First-principles data

* pyrophanite (MnTiO3) [R-3]: r2SCAN+U specific heat cv at 298 K 0.635 J/g·K